MACE-MPA-0 (machine-learned potential) run on Mn2Pt6Ni (Fmmm) (remark: not the ground state) finished: bulk modulus = 215 GPa
PBEsol run on ZnTeO3 (Pnma, No. 62) finished: bulk modulus = 104 GPa
PBEsol run on Y2GeSb (Cmcm) finished: bulk modulus = 71 GPa
r2SCAN run on Zn3Se2S (I-4m2, No. 119) finished: bulk modulus = 71 GPa
MACE-MPA-0 (machine-learned potential) run on Sr3CaRh2Ag2N2 (Fmmm, No. 69) finished: bulk modulus = 51 GPa
PBEsol run on Ca2ZnNAs (P4/mmm, No. 123) finished: bulk modulus = 77 GPa
PET-OMat-S (machine-learned potential) run on HfTiGe (P-62m, No. 189) finished: bulk modulus = 136 GPa
PET-OMat-S (machine-learned potential) run on Cs2SrMnBr6 (P-3m1, No. 164) finished: bulk modulus = 8 GPa
PBEsol run on YCuBC (P4/nmm, No. 129) finished: bulk modulus = 149 GPa
PET-OMat-S (machine-learned potential) run on FeCoPdNi (P4mm) finished: bulk modulus = 167 GPa
PBEsol run on Ti2MnIn (P4/mmm) finished: bulk modulus = 133 GPa
MACE-MPA-0 (machine-learned potential) run on La8SbAs4S3 (R-3m, No. 166) finished: bulk modulus = 67 GPa